crystal  space group  system  method  remark  substitution energy E_sub [eV]
NaPdTl2F6  I4/mmm, #139  germanium-on-thallium substitution, 1 out of 6  r²SCAN+SOC  doubtful: it includes the strain energy of another functional's geometry  -0.80
ScTeS  Cmcm, #63  iodine-on-tellurium substitution, 1 out of 12  r²SCAN+SOC  doubtful: it includes the strain energy of another functional's geometry  -0.13